{"compound": "Cd₂NiO₃", "space_group": "P3̄m1", "method": "PBEsol+DMFT", "maximum long-time d-shell magnetic moment in the paramagnetic phase [Bohr magnetons]": 1.884, "maximum equal-time d-shell moment [Bohr magnetons]": 1.916}
{"compound": "TiCrP₈", "space_group": "C2", "method": "PBEsol+DMFT", "maximum long-time d-shell magnetic moment in the paramagnetic phase [Bohr magnetons]": 0.686, "maximum equal-time d-shell moment [Bohr magnetons]": 2.004, "quasiparticle mass renormalisation": 1.503}
{"compound": "MnGeN₂", "space_group": "P6₃/mmc", "method": "PBEsol+DMFT", "maximum long-time d-shell magnetic moment in the paramagnetic phase [Bohr magnetons]": 2.821, "maximum equal-time d-shell moment [Bohr magnetons]": 3.097}
{"compound": "Cr₃Pt₇", "space_group": "C2/m", "method": "PBEsol+DMFT", "maximum long-time d-shell magnetic moment in the paramagnetic phase [Bohr magnetons]": 3.590, "maximum equal-time d-shell moment [Bohr magnetons]": 3.818}
{"compound": "Fe₂PtAl₃", "space_group": "P4/mmm", "method": "PBEsol+DMFT", "maximum long-time d-shell magnetic moment in the paramagnetic phase [Bohr magnetons]": 0.329, "maximum equal-time d-shell moment [Bohr magnetons]": 1.635, "quasiparticle mass renormalisation": 1.434}
{"compound": "RuIrCuZn", "space_group": "F-43m", "method": "PBEsol+DMFT", "maximum long-time d-shell magnetic moment in the paramagnetic phase [Bohr magnetons]": 0.275, "maximum equal-time d-shell moment [Bohr magnetons]": 1.554, "quasiparticle mass renormalisation": 1.179}
{"compound": "HfTaV₂Ge₂", "space_group": "P4mm", "method": "PBEsol+DMFT", "maximum long-time d-shell magnetic moment in the paramagnetic phase [Bohr magnetons]": 0.125, "maximum equal-time d-shell moment [Bohr magnetons]": 1.818, "quasiparticle mass renormalisation": 1.135}
{"compound": "CoGaAl2", "space_group": "Cmcm", "system": "-3% biaxial strain in the (010) plane", "method": "PBEsol+DMFT", "maximum long-time d-shell magnetic moment in the paramagnetic phase [Bohr magnetons]": 0.121, "maximum equal-time d-shell moment [Bohr magnetons]": 1.311, "quasiparticle mass renormalisation": 1.233}
{"compound": "Nb₃RuMo₄", "space_group": "P4/mmm", "method": "PBEsol+DMFT", "maximum long-time d-shell magnetic moment in the paramagnetic phase [Bohr magnetons]": 0.261, "maximum equal-time d-shell moment [Bohr magnetons]": 1.788, "quasiparticle mass renormalisation": 1.172}
{"compound": "Ba₃Ni₂O₅", "space_group": "Immm", "method": "PBEsol+DMFT", "maximum long-time d-shell magnetic moment in the paramagnetic phase [Bohr magnetons]": 1.790, "maximum equal-time d-shell moment [Bohr magnetons]": 1.855}
{"compound": "Cr₂TaNbC₄", "space_group": "P2/m", "method": "PBEsol+DMFT", "maximum long-time d-shell magnetic moment in the paramagnetic phase [Bohr magnetons]": 1.370, "maximum equal-time d-shell moment [Bohr magnetons]": 2.285, "quasiparticle mass renormalisation": 3.009}
{"compound": "cubic Laves phase YCo₂", "space_group": "Fd3̄m", "method": "PBEsol+DMFT", "maximum long-time d-shell magnetic moment in the paramagnetic phase [Bohr magnetons]": 0.336, "maximum equal-time d-shell moment [Bohr magnetons]": 1.482, "quasiparticle mass renormalisation": 1.621}
{"compound": "Sr2CaRuO6", "space_group": "I4/m", "system": "-0.8% biaxial strain in the (001) plane", "method": "PBEsol+DMFT", "maximum long-time d-shell magnetic moment in the paramagnetic phase [Bohr magnetons]": 1.425, "maximum equal-time d-shell moment [Bohr magnetons]": 2.088}
{"compound": "YRuPO", "space_group": "P4/nmm", "system": "+1% biaxial strain in the (001) plane, other dimensions held", "method": "PBEsol+DMFT", "maximum long-time d-shell magnetic moment in the paramagnetic phase [Bohr magnetons]": 0.077, "maximum equal-time d-shell moment [Bohr magnetons]": 1.444, "quasiparticle mass renormalisation": 1.085}
{"compound": "tetrataenite (NiFe)", "system": "+3.38% shear strain between [001] and [100]", "method": "PBEsol+DMFT", "maximum long-time d-shell magnetic moment in the paramagnetic phase [Bohr magnetons]": 2.078, "maximum equal-time d-shell moment [Bohr magnetons]": 2.499}
{"compound": "PdCoIn₄", "space_group": "P4/mmm", "method": "PBEsol+DMFT", "maximum long-time d-shell magnetic moment in the paramagnetic phase [Bohr magnetons]": 0.395, "maximum equal-time d-shell moment [Bohr magnetons]": 1.427, "quasiparticle mass renormalisation": 1.418}
{"compound": "Pt₃Co₃Ni₄", "space_group": "P3m1", "method": "PBEsol+DMFT", "maximum long-time d-shell magnetic moment in the paramagnetic phase [Bohr magnetons]": 1.108, "maximum equal-time d-shell moment [Bohr magnetons]": 1.740, "quasiparticle mass renormalisation": 2.394}
{"compound": "SrFeAl₂", "space_group": "Cmcm", "method": "PBEsol+DMFT", "remark": "not the ground state", "maximum long-time d-shell magnetic moment in the paramagnetic phase [Bohr magnetons]": 1.410, "maximum equal-time d-shell moment [Bohr magnetons]": 2.064, "quasiparticle mass renormalisation": 2.515}
{"compound": "Ba₂LaRuO₆", "space_group": "R3̄", "system": "+1.6% uniaxial strain along [1-100]", "method": "PBEsol+DMFT", "maximum long-time d-shell magnetic moment in the paramagnetic phase [Bohr magnetons]": 2.388, "maximum equal-time d-shell moment [Bohr magnetons]": 2.699}
{"compound": "MgMnNi2N", "space_group": "P4/mmm", "method": "PBEsol+DMFT", "maximum long-time d-shell magnetic moment in the paramagnetic phase [Bohr magnetons]": 2.831, "maximum equal-time d-shell moment [Bohr magnetons]": 3.125}
{"compound": "ZrNi2Si2", "space_group": "I4/mmm", "system": "+4.5% shear strain between [100] and [001]", "method": "PBEsol+DMFT", "maximum long-time d-shell magnetic moment in the paramagnetic phase [Bohr magnetons]": 0.056, "maximum equal-time d-shell moment [Bohr magnetons]": 0.966, "quasiparticle mass renormalisation": 1.142}
{"compound": "CoRu2Ag", "space_group": "P4/mmm", "method": "PBEsol+DMFT", "maximum long-time d-shell magnetic moment in the paramagnetic phase [Bohr magnetons]": 0.534, "maximum equal-time d-shell moment [Bohr magnetons]": 1.597, "quasiparticle mass renormalisation": 1.589}
{"compound": "FeCo₅Al₄", "space_group": "P4/mmm", "system": "at 15 GPa", "method": "PBEsol+DMFT", "maximum long-time d-shell magnetic moment in the paramagnetic phase [Bohr magnetons]": 2.415, "maximum equal-time d-shell moment [Bohr magnetons]": 2.672}
{"compound": "Ca₂MgRhO₆", "space_group": "R3̄", "method": "PBEsol+DMFT", "maximum long-time d-shell magnetic moment in the paramagnetic phase [Bohr magnetons]": 1.504, "maximum equal-time d-shell moment [Bohr magnetons]": 2.053}
{"compound": "MnGa₂Al₆", "space_group": "P6̄2m", "method": "PBEsol+DMFT", "maximum long-time d-shell magnetic moment in the paramagnetic phase [Bohr magnetons]": 0.265, "maximum equal-time d-shell moment [Bohr magnetons]": 1.845, "quasiparticle mass renormalisation": 1.131}
{"compound": "TiCoAg", "space_group": "I4mm", "system": "at 7.5 GPa", "method": "PBEsol+DMFT", "maximum long-time d-shell magnetic moment in the paramagnetic phase [Bohr magnetons]": 0.227, "maximum equal-time d-shell moment [Bohr magnetons]": 1.621, "quasiparticle mass renormalisation": 1.332}
{"compound": "C40 TiSi₂", "space_group": "P6₂22", "method": "PBEsol+DMFT", "maximum long-time d-shell magnetic moment in the paramagnetic phase [Bohr magnetons]": 0.081, "maximum equal-time d-shell moment [Bohr magnetons]": 1.634, "quasiparticle mass renormalisation": 1.094}
{"compound": "ScVCu₄Ga₂", "space_group": "P4/mmm", "method": "PBEsol+DMFT", "remark": "not the ground state", "maximum long-time d-shell magnetic moment in the paramagnetic phase [Bohr magnetons]": 2.587, "maximum equal-time d-shell moment [Bohr magnetons]": 2.959}
{"compound": "Cr₂TaNb₂N₅", "space_group": "P1", "method": "PBEsol+DMFT", "maximum long-time d-shell magnetic moment in the paramagnetic phase [Bohr magnetons]": 2.441, "maximum equal-time d-shell moment [Bohr magnetons]": 2.775}
{"compound": "CoPd₂NiSi₄", "space_group": "Pm", "method": "PBEsol+DMFT", "maximum long-time d-shell magnetic moment in the paramagnetic phase [Bohr magnetons]": 0.084, "maximum equal-time d-shell moment [Bohr magnetons]": 1.329, "quasiparticle mass renormalisation": 1.137}
{"compound": "MnPt₄CoNi₃", "space_group": "Imm2", "system": "+1% biaxial strain in the (001) plane", "method": "PBEsol+DMFT", "maximum long-time d-shell magnetic moment in the paramagnetic phase [Bohr magnetons]": 3.586, "maximum equal-time d-shell moment [Bohr magnetons]": 3.752}
{"compound": "hcp Ni", "space_group": "P63/mmc", "system": "+3% uniaxial strain along [0001], other dimensions held", "method": "PBEsol+DMFT", "maximum long-time d-shell magnetic moment in the paramagnetic phase [Bohr magnetons]": 0.340, "maximum equal-time d-shell moment [Bohr magnetons]": 1.043, "quasiparticle mass renormalisation": 2.366}